SnAuLi2 in F-43m, spin-orbit: if heavy by the Boltzmann equation for a metal (on r2SCAN's electron-phonon coupling, with PBEsol's spin-orbit correction) -> phonon-limited electrical resistivity at 300 K 11.27 μΩ·cm, minimum over directions of the phonon-limited resistivity ρ at 300 K (r2SCAN, with SOC correction if any) 11.27 μΩ·cm, ratio of worst-direction to best-direction resistivity in r2SCAN, after any SOC correction 1.00, electron MFP at 300 K (r²SCAN, incl. SOC correction if any) 11.5 nm, electron transport relaxation time τtr at 300 K (Drude model, r2SCAN, incl. any SOC correction) 10.2 fs, r2SCAN square-wire resistivity ρ (w = 8 nm, T = 300 K, any SOC correction included) 25.4 μΩ·cm
rhombohedral Bi2Te3 in R-3m by AMSET without the carriers' screening of phonons (r2SCAN's bands fitted to HSE06's, with spin-orbit coupling) -> S (AMSET, p = 10¹⁹ cm⁻³, T = 600 K) 24 μV K⁻¹, hole POP scattering rate at 600 K (undoped crystal) 104.4 per ps, fraction of hole scattering due to polar phonons in the pure crystal at 600 K 80 %